Calculated properties

## CuH (P63mc), +2.4% biaxial strain in the (0001) plane, other dimensions held
PBEsol results
electron effective mass: 0.17 m0